compound; symmetry; system; method; remark; result
SnCd2Sr3Ge; C2/c; -; GAM; -; calculated band gap 0.0 eV
Al5Co2Ta; I4/mmm; 1.5 GPa; EAM (force field); doubtful: it relaxed to a cell whose proportions differ from the given one's by over 8%; volume 15 Å³ per atom
GaMnPd2; Fm-3m; -; rVV10; -; calculated band gap 0.0 eV
Si2CGe; Pmc21; -1% isotropic strain within the (100) plane; DFT (r2SCAN); -; "longest distance from C to its first shell of neighbours 1.990 Å; strain normal to the (100) plane 0.423 %"
AlIrLu; P-62m; -; hybrid DFT (HSE06); -; density of states within about 0.2 eV of the Fermi level 0.455 states/eV per atom
AgNi7; Fmm2; -; DFT (r2SCAN); doubtful: it includes the strain energy of another functional's geometry; formation energy 0.2 eV per atom
CoRuSi; P4/nmm; -; SevenNet-l3i5 (machine-learned potential); -; lowest optical phonon at the zone centre (negative if imaginary) 93.68 cm⁻¹
CSe2 (carbon diselenide); P42/mnm; 2 GPa; hybrid DFT (HSE06); -; electron effective mass 0.63 electron masses